When the (100) facet of CaMnRuSi2 (I-4m2, #119) (6.0-Å-thick slab) is calculated with HISS, the density of states within about 0.2 eV of the Fermi energy is 0.307 states/eV per atom and the highest spin magnetic moment among all atomic sites is 4.151 μB. When Li substituting for Zn in Sc3ZnAl2 (P4/mmm) (1 in 4) is calculated with OFR2 (remark: doubtful: it includes the strain energy of another functional's geometry), the energy of substitution is 0.8 eV. We ran PBEsol+DMFT on the (100) surface of MnCu4S5 (I-4) (8.1 Å film) and found that its calculated bandgap is 0.0 eV. When a neutral vacant aluminum site in Ta2AlC MAX phase (P6_3/mmc, #194) (32-atom simulation cell) is calculated with DFT (PBEsol), the density of states within about 0.4 eV of the Fermi energy is 0.393 states/eV per atom. When a substitutional sulfur impurity at the selenium site (site 2 of 2) in InAlSe2 (Cc, #9) (sublattice concentration 1/16) is calculated with DFT (PBEsol), the energy of substitution is -0.3 eV. We ran hybrid DFT (HSE06) on the (010) facet of Sr2CaGa2Ge2 (Immm, #71) (4.6-Å-thick slab) and found that its density of states within about 0.2 eV of the Fermi energy is 0.682 states/eV per atom. We ran r²SCAN+D3(BJ) on an isolated sheet of ScSeCl (Pmmn, #59) (3L) and found that its cleaving energy is 0.3 J m⁻². When a substitutional sulfur impurity at the fluorine site in SrCaNF (R3m, #160) (sublattice concentration 1/13) is calculated with TM, the total spin magnetic moment of the cell is 1 μB and the highest spin magnetic moment among all atomic sites is 0.090 μB. When Hf3Si2 (P4/mbm, #127) is calculated with DFT (r2SCAN), the density of states within about 0.4 eV of the Fermi energy is 0.617 states/eV per atom. When a neutral Br vacancy in BaCa2Br6 (P-31m) (27-atom cell) is calculated with hybrid DFT (HSE06), the calculated largest spacing between adjacent energy levels near the Fermi level is 3.871 eV, the calculated energy gap between occupied and unoccupied states is 1.007 eV, the total spin magnetic moment of the cell is 1 μB and the highest spin magnetic moment among all atomic sites is 0.064 μB. We ran rVV10 on an isolated sheet of HfTiS4 (C2/m, #12) (1 ML) and found that its electron affinity (EA) is 5.8 eV. When AgF (P63/mmc) is calculated with DFT (r2SCAN), the lattice constant a is 3.155 Å and the lattice parameter c is 6.577 Å. When the (100) facet of Ti6Ni2N (C2/m, #12) (20.1-Å-thick slab) is calculated with DFT (r2SCAN), the density of states within about 0.2 eV of the Fermi energy is 0.974 states/eV per atom. When a substitutional bismuth impurity at the tellurium site (6-fold site) in La2Te3MoO12 (Pnma, #62) (sublattice concentration 1/12) is calculated with hybrid DFT (HSE06), the lattice constant a is 7.433 Å, the b-axis lattice constant is 11.72 Å, the lattice parameter c is 13.70 Å, the ⟨d⟩ from the doped site to its 2 NNs is 2.036 Å and the change in average atomic volume is 0.661 %. We ran hybrid DFT (HSE06) on a substitutional tungsten impurity at the titanium site (site 1 of 2) in Ni3Ti-type TiPt3 (sublattice concentration 1/8) and found that its density of states within about 0.4 eV of the Fermi energy is 0.302 states/eV per atom. When a substitutional antimony impurity at the bismuth site in BaPd4BiP2 (P4/mmm, #123) (sublattice concentration 1/4) is calculated with DFT (r2SCAN), the energy of substitution is -0.4 eV. When a substitutional tin impurity at the antimony site (next to 1 Al, 2 Ga and 1 In) in InGa4AlSb6 (P2, #3) (sublattice concentration 1/24) is calculated with DFT (r2SCAN) (remark: doubtful), the energy of substitution is 0.9 eV. We ran DFT (PBEsol) on the (11-20) facet of Hf2TiNbN4 (R3m, #160) (4.7-Å-thick slab) and found that its specific surface energy is 2.9 J m⁻². When RhCo4 (R-3m) is calculated with DFT-LDA, the density of states within about 0.2 eV of the Fermi energy is 1.438 states/eV per atom, the spin polarization near the Fermi level is -26.13 % and the highest spin magnetic moment among all atomic sites is 1.599 μB. When a neutral vacant copper site (site 1 of 7) in AuCu14Zn (Amm2, #38) (48-atom simulation cell) is calculated with hybrid DFT (HSE06), the density of states within about 0.4 eV of the Fermi energy is 0.226 states/eV per atom. We ran SevenNet-0 (machine-learned potential) on the (010) facet of La3Co2Ge4 (C2/m, #12) (8.3-Å-thick slab) and found that its specific surface energy is 1.0 J m⁻². When hexagonal PdTe is calculated with SG4, the density of states within about 0.4 eV of the Fermi energy is 0.484 states/eV per atom. When a neutral Nb vacancy (site 2 of 2) in TaNb2MoCo12 (I4mm) (32-atom cell) is calculated with DFT (PBEsol), the density of states within about 0.4 eV of the Fermi energy is 1.145 states/eV per atom, the spin polarization near the Fermi level is -32.25 %, the total spin magnetic moment of the cell is 14.2 μB and the highest spin magnetic moment among all atomic sites is 0.930 μB. We ran DFT (PBEsol) on a substitutional gold impurity at the copper site (site 2 of 2) in BaSrCu (P1, #1) (sublattice concentration 1/12) and found that its energy of substitution is -1.3 eV. We ran hybrid DFT (HSE06) on Ga3AlP2Sb2 (Amm2, #38) and found that its calculated largest spacing between adjacent energy levels near the Fermi level is 0.918 eV and its calculated energy gap between occupied and unoccupied states is 0.918 eV. When a neutral vacant selenium site in LiZn2GaSe4 (I-42m, #121) (40-atom simulation cell) is calculated with r²SCANh, the calculated largest spacing between adjacent energy levels near the Fermi level is 2.907 eV and the calculated energy gap between occupied and unoccupied states is 2.907 eV. When Sb substituting for Sn in Au7AgIn2Sn2 (C2/m) (1 in 4) is calculated with DFT (PBEsol) (remark: doubtful), the energy of substitution is 0.1 eV. We ran PET-OMat-S (machine-learned potential) on neutral manganese on the titanium site in Ti2MnTe6 (P-3m1, #164) (36-atom supercell, referenced to the pure elements) (remark: doubtful: it includes the strain energy of another functional's geometry) and found that its defect formation enthalpy ΔH_f is 1.7 eV. We ran LDA+U on In2NbVO8 (I-4, #82) (remark: doubtful) and found that its conduction-band effective mass is 1.12 m0. When Fe substituting for Se (site 1 of 2) in beta-SeO2 (Pmc21) (12.5% Fe) is calculated with EV93, the calculated largest spacing between adjacent energy levels near the Fermi level is 1.225 eV and the calculated energy gap between occupied and unoccupied states is 0.196 eV. When Ti4C2SbP (P-6m2, #187) is calculated with MVS, the density of states within about 0.2 eV of the Fermi energy is 0.471 states/eV per atom. When the (0001) facet of EuCd2Sb2 (P-3m1, #164) (7.4-Å-thick slab) is calculated with DFT (PBEsol), the net magnetization is 1.4 μB per atom.